crystal	space group	case	method	remark	result
La2FeScO6	P4/mmm	at 20 GPa	DFT-HSE06	-	net magnetization 0.20 μB per atom
In₃Au₂AlSb₆	#21	-	SevenNet-0 (machine-learned potential)	-	bulk modulus 46 GPa
Ga3AlP4	P3m1	-2% uniaxial strain along [0001]	DFT-PBEsol	-	hole effective mass (harmonic mean over directions) 0.273 mₑ; energy difference ΔE with respect to the unstrained lattice 4.545 meV/atom; uniaxial tensile stress (negative in compression) -3.504 GPa
SnPt₂S₂Te₃Se	-	2D slab, -1.2% uniaxial strain along a shortest lattice vector	DFT-r2SCAN	-	electron band mass 0.95 mₑ
Fe₂PCl	-	2D slab, -1% uniaxial strain along a shortest lattice vector	DFT-PBEsol	doubtful: the cells may differ in a second way, such as a distortion that only some of them made, so their differences needn't come from the stated change	electron work function 5.42 eV
BaSnO2	P4mm	-	rVV10	without LO-TO splitting	ω_max(Γ) 315 1/cm
W₂CrO₉	#65	-	DFT-PBE	-	volume per atom 13.4 Å^3/atom
HfNbC₂	#123	+1.6% biaxial strain in the (100) plane	PET-MAD-S 1.6 (machine-learned potential)	-	volume per atom 12.0 Å^3/atom
CdZn₃F₈	#12	-	DFT-PBEsol	-	static εr 8.3
MnFe3	Cmmm	-	DFT-r2SCAN	doubtful	volume per atom 10.0 Å^3/atom
SnGe₂SiO₈	#12	-	DFT (LDA)	doubtful: it includes the strain energy of another functional's geometry	enthalpy of formation -2.25 eV atom⁻¹
caesium germanium chloride	#160	-	DFT-PBEsol	-	elastic tensor component C44 13.33 GPa; polycrystalline Poisson's ratio ν (Hill average) 0.193